First-principles data

Y3HfN4 (Pm-3m) / DFT-r2SCAN / density: 7.59 g/cm³ / energy above the lowest-energy combination of other phases: 72 meV per atom / energy of cohesion: 6.66 eV per atom / electronic density of states at the Fermi level N(E_F): 0.14 per eV per atom
CaZr4O9 (No. 12) / DFT-r2SCAN / density: 5.24 g/cm³ / energy above the lowest-energy combination of other phases: 102 meV per atom / energy of cohesion: 7.19 eV per atom
ordered Hf0.5Zr0.5C (No. 166) / DFT-r2SCAN / density: 9.54 g/cm³ / energy above the lowest-energy combination of other phases: 2 meV per atom / energy of cohesion: 7.86 eV per atom / electronic density of states at the Fermi level N(E_F): 0.12 per eV per atom
SmAlH6 (R-3m) / HSE06+D3 / density: 4.49 g/cm³ / energy above the lowest-energy combination of other phases: 0 meV per atom
NbAl3 (Pm-3m) / DFT-r2SCAN / density: 4.60 g/cm³ / energy above the lowest-energy combination of other phases: 166 meV per atom / energy of cohesion: 4.62 eV per atom / electronic density of states at the Fermi level N(E_F): 0.50 per eV per atom; vs lab value: NbAl3 (I4/mmm): density = 4.54 g/cm³
WAs2 (C2/m) / DFT-r2SCAN / density: 10.86 g/cm³ / energy above the lowest-energy combination of other phases: 17 meV per atom / energy of cohesion: 4.63 eV per atom / electronic density of states at the Fermi level N(E_F): 0.35 per eV per atom
half-Heusler LiZnAs (F-43m) / r2SCAN+rVV10 / density: 4.81 g/cm³ / energy above the lowest-energy combination of other phases: -122 meV per atom / energy of cohesion: 2.73 eV per atom; vs lab value: density = 4.58 g/cm³ (zincblende)
BaAgP (No. 194) / DFT-r2SCAN / density: 5.84 g/cm³ / energy above the lowest-energy combination of other phases: -64 meV per atom / energy of cohesion: 3.65 eV per atom
FeCo3Al2 (P4/mmm) / revTPSS / density: 7.06 g/cm³ / electronic density of states at the Fermi level N(E_F): 0.24 per eV per atom
Pd5Ge (No. 12) / r2SCAN+rVV10 / density: 11.36 g/cm³ / energy above the lowest-energy combination of other phases: -17 meV per atom / energy of cohesion: 4.70 eV per atom / electronic density of states at the Fermi level N(E_F): 0.48 per eV per atom
ScGe3Te6 (No. 2) / r2SCAN+rVV10 / density: 5.34 g/cm³ / energy above the lowest-energy combination of other phases: 35 meV per atom / energy of cohesion: 3.51 eV per atom
In3GaO6 (R-3), no spin / DFT-r2SCAN / density: 6.94 g/cm³ / energy of cohesion: 4.60 eV per atom
Sr3Fe2O5 (No. 71) / r2SCAN+U / density: 5.18 g/cm³ / energy above the lowest-energy combination of other phases: 15 meV per atom
Tl6TeO12 (R-3) / r2SCAN+rVV10 / density: 10.02 g/cm³ / energy above the lowest-energy combination of other phases: -33 meV per atom / energy of cohesion: 3.63 eV per atom
Ba3Au2Sn3 (No. 63) / DFT-PBEsol / density: 8.00 g/cm³ / energy above the lowest-energy combination of other phases: 47 meV per atom / electronic density of states at the Fermi level N(E_F): 0.73 per eV per atom
Sc2GeTe4 (No. 12) / r2SCAN+rVV10 / density: 5.42 g/cm³ / energy above the lowest-energy combination of other phases: 52 meV per atom / energy of cohesion: 4.21 eV per atom